DFT results

monoclinic AgAuGa2Se4 (P2/m) was studied in DFT (PBEsol), where its B0 equals 9 GPa.